When RuAgCu2 intermetallic in No. 25 is calculated with PET-OMAD-S (machine-learned potential), the lowest optical phonon at the zone centre (negative if imaginary) is 76.71 cm⁻¹.